Simulation summary

formula  space group  theory  remark  formation energy [eV per atom]
SnHg2  Fm-3m  LDA  -  0.03
Au3Co  Pm-3m  r2SCAN  not the ground state; doubtful: it includes the strain energy of another functional's geometry  0.13
ordered W0.5Mo0.5GeSi  P4mm  PBE  -  -0.20
Hf3W3Al2C4  P3m1  PET-OMat-S (machine-learned potential)  -  -0.49